Computed values

When Pt substituting for Ni (6-fold site) in hexagonal BaCaNi$_4$Ge$_2$ [#187] (sublattice concentration 1/16) is calculated with PBEsol, the substitutional energy is -0.54 eV.

When Ir substituting for Ta in trigonal TaSi$_2$ (tantalum disilicide) [#153] (sublattice concentration 1/9) is calculated with HSE06, the substitutional energy is 1.33 eV.

When Cl substituting for O (5-fold site) in monoclinic Ba$_2$YZrO$_6$ [#12] (sublattice concentration 1/18) is calculated with AM05 (remark: doubtful: it includes the strain energy of another functional's geometry), the substitutional energy is -0.09 eV.

When O substituting for N (site 3 of 3) in monoclinic Ti$_4$Nb$_2$CN$_5$ [#12] (sublattice concentration 1/15) is calculated with PBEsol, the substitutional energy is -1.57 eV.